[HSE06] CuInGeSe4 (I-4): HSE06 BTE lattice thermal conductivity κL in the best-conducting direction at 300 K = 6.61 W m-1 K-1
[r2SCAN with the coupling to phonons] Mg2Cu (Fddd): Sommerfeld coefficient γ (r2SCAN, SOC-corrected where applicable) = 2.32 mJ/(mol K²)
[r²SCAN] NaC10NF14 (P-1), (001) surface plane: γ_surf = 0.02 J m⁻²
[r2SCAN+U] Ca2VO3 (C2/m): bulk modulus = 135 GPa
[r2SCANh] Na7BiO6 (R3) (remark: without LO-TO splitting): highest optical phonon frequency at Γ = 560 cm⁻¹
[AMSET (on r2SCAN's bands)] YInO3 (I212121), wavelength: 213, thickness: 1000, diameter: 30, bias: 2, gap: HSE06, bands: semilocal: electron mobility (μe) in the PD = 181.5 cm²/Vs, hole mobility in the photodiode = 8.1 cm²/Vs
[r²SCAN] Ba3In2O6 (I4/mmm): largest principal value of the r2SCAN BTE lattice thermal conductivity tensor at 300 K = 2.61 W m-1 K-1
[r²SCAN] Tb2RhAl3 (R-3m) (remark: 4f moments left out): total magnetic moment per atom = 0.00 μB/atom